{"compound": "Nb2O13Se4", "space_group": "Pc", "system": "H interstitial", "method": "HSE", "(+1/−1) CTL above the VBM [eV]": 3.00, "(+1/−1) CTL below the CBM [eV]": 0.72}
{"compound": "LaP6Si2", "space_group": "Cmc21", "system": "P monovacancy, at (0, 0.08, 0.72), Wyckoff 4a", "method": "DD-RSH-CAM", "(+1/−1) CTL above the VBM [eV]": 0.73, "(+1/−1) CTL below the CBM [eV]": 0.70, "(−1/−2) CTL above the VBM [eV]": 0.80, "(−1/−2) CTL below the CBM [eV]": 0.63, "(−2/−3) CTL above the VBM [eV]": 1.12, "(−2/−3) CTL below the CBM [eV]": 0.31}
{"compound": "CdZnTe2", "space_group": "Cm", "system": "interstitial H", "method": "DD-RSH-CAM", "(+1/−1) CTL above the VBM [eV]": 1.23, "(+1/−1) CTL below the CBM [eV]": 1.03}
{"compound": "scandium tellurate (Sc2TeO6)", "space_group": "P42/mnm", "system": "Mn atom occupying a Sc lattice site", "method": "DD-RSH-CAM", "remark": "further charges may be stable", "(+1/0) CTL above the VBM [eV]": 1.19, "donor ionization energy (+1/0) [eV]": 4.76, "acceptor ionization energy (0/−1) [eV]": 2.60, "(0/−1) CTL below the CBM [eV]": 3.36, "(−1/−4) CTL above the VBM [eV]": 5.36, "(−1/−4) CTL below the CBM [eV]": 0.59}